Formula; System; Functional; Remark; Result
vacuum-separated ZrO₂ (110) slab containing 8 cation planes and constructed from the non-centrosymmetric orthorhombic structure (space group Pca2_1); polar axis ∥ c, biaxial strain ε = +1.5%, uncapped; r2SCAN+rVV10; this method missed its lab check; "relative change in interlayer spacing from the bulk value for cation layers 1 and 2 (layer 1 at the surface, mean of the two faces) -18.9 %; relative change in interlayer spacing from the bulk value for cation layers 2 and 3 (layer 1 at the surface, mean of the two faces) 8.8 %; relative change in interlayer spacing from the bulk value for cation layers 3 and 4 (layer 1 at the surface, mean of the two faces) -6.8 %; relative change in interlayer spacing from the bulk value for cation layers 4 and 5 (layer 1 at the surface, mean of the two faces) 4.0 %"
slab model of the orthorhombic Pbcn HfO₂ (111) surface (free-standing, 3 cation layers); indexing cell: 4.9 × 5.7 × 5.2 Å, adsorbates: none; r2SCAN+rVV10; "this method missed its lab check; it may have no barrier to the lower form; only metastable"; relative change in interlayer spacing from the bulk value for cation layers 1 and 2 (layer 1 at the surface, mean of the two faces) -0.3 %